SevenNet-0 (machine-learned potential) predicts that InAl2NAs2 (I-4m2) has a lowest optical phonon at the zone centre (negative if imaginary) of 55.76 cm⁻¹.
DFT (PBEsol) predicts that CoNiAgIr (Pmm2) (-1% uniaxial deformation along [010]) has a lowest optical phonon at the zone centre (negative if imaginary) of 99.64 cm⁻¹.
r2SCAN meta-GGA gives ordered Cd0.75Hg0.25S (Amm2) a lowest optical phonon at the zone centre (negative if imaginary) of 25.30 cm⁻¹, a mean lattice thermal conductivity at 300 K of 2.586 W/(m K) and a mean lattice thermal conductivity at 300 K with a single isotope of each element of 2.638 W/(m K).
r2SCAN meta-GGA gives ordered Sc0.75In0.25N (I4/mmm) a lowest optical phonon at the zone centre (negative if imaginary) of 175.4 cm⁻¹, a mean lattice thermal conductivity at 300 K of 18.25 W/(m K), a lattice thermal conductivity across the c axis at 300 K of 19.14 W/(m K), a lattice thermal conductivity along the c axis at 300 K of 16.47 W/(m K) and a mean lattice thermal conductivity at 300 K with a single isotope of each element of 18.27 W/(m K).
HSE06 hybrid DFT gives ordered NbGe0.25Sn0.75 (P-43m) a lowest optical phonon at the zone centre (negative if imaginary) of -64.77 cm⁻¹.
PET-OMat-S (machine-learned potential) predicts that Ag2HgSnSTe3 (Cm) (under an applied pressure of 6 GPa) has a lowest optical phonon at the zone centre (negative if imaginary) of 20.22 cm⁻¹.
SevenNet-l3i5 (machine-learned potential) gives NiWO4 (P2/c) (remark: not the ground state) a lowest optical phonon at the zone centre (negative if imaginary) of 94.47 cm⁻¹.
r2SCAN+D3(BJ) gives ordered YInSe2.5S0.5 (Cm) (-3% uniaxial deformation along [001]) a lowest optical phonon at the zone centre (negative if imaginary) of 26.20 cm⁻¹.
DFT (PBEsol) predicts that ordered In0.2Ga0.8P0.2Sb0.8 (I-4) has a lowest optical phonon at the zone centre (negative if imaginary) of 60.43 cm⁻¹.
B3LYP predicts that ordered GaAs0.25P0.25Sb0.5 (I-4) (+1.5% uniaxial deformation along [100]) has a lowest optical phonon at the zone centre (negative if imaginary) of 75.11 cm⁻¹.
HSE06 hybrid DFT predicts that NiPtAl2 (P4/mmm) (-0.8% uniaxial strain along [001]) has a lowest optical phonon at the zone centre (negative if imaginary) of 98.54 cm⁻¹.
HSE06 hybrid DFT gives Li2CdSnS3Se (Cm) a lowest optical phonon at the zone centre (negative if imaginary) of 70.80 cm⁻¹.
r2SCAN+rVV10 predicts that PtSeBr2 (P2_1/m) (at the lattice parameters of PtTeBr2) has a lowest optical phonon at the zone centre (negative if imaginary) of 33.63 cm⁻¹.
HSE06 hybrid DFT gives Sr2SiO4 (P2_1/m) a lowest optical phonon at the zone centre (negative if imaginary) of -33.17 cm⁻¹.
DFT (PBEsol) gives LaRh2AsP (I4mm) a lowest optical phonon at the zone centre (negative if imaginary) of 104.2 cm⁻¹, a resistivity from phonons at 300 K (in the basal plane) of 99.66 μΩ cm, a resistivity from phonons at 300 K (along c) of 51.85 μΩ cm, an electron-phonon coupling constant λ of 1.355 and an electrons' mean free path at 300 K of 1.972 nm.
DFT (PBEsol) gives BaCdSn (Imm2) a lowest optical phonon at the zone centre (negative if imaginary) of 58.38 cm⁻¹.
DFT-LDA gives SrMgIn2 (Fm-3m) a lowest optical phonon at the zone centre (negative if imaginary) of 78.73 cm⁻¹.
HSE06 hybrid DFT gives MgVGe (P4/nmm) (under an applied pressure of 4 GPa) a lowest optical phonon at the zone centre (negative if imaginary) of 132.8 cm⁻¹.
r2SCAN meta-GGA gives ordered Sc0.6Al0.4N (C2/m) a lowest optical phonon at the zone centre (negative if imaginary) of 121.9 cm⁻¹.
SevenNet-0 (machine-learned potential) predicts that CdPbS2 (P4/mmm) has a lowest optical phonon at the zone centre (negative if imaginary) of -56.85 cm⁻¹.
r2SCAN meta-GGA gives BaAg2S2 (I4_1/amd) a lowest optical phonon at the zone centre (negative if imaginary) of 21.01 cm⁻¹.
DFT (PBEsol) gives ordered Cd0.5Zn0.5S (P-4m2) (+0.8% uniaxial deformation along [001]) a lowest optical phonon at the zone centre (negative if imaginary) of 67.32 cm⁻¹.
DFT (PBEsol) predicts that MnPd2 (Immm) (remark: not the ground state) has a lowest optical phonon at the zone centre (negative if imaginary) of 121.8 cm⁻¹.
HSE06 hybrid DFT gives GeS2 (I-42d) ((110) plane strained biaxially by +1.2%) a lowest optical phonon at the zone centre (negative if imaginary) of 94.18 cm⁻¹.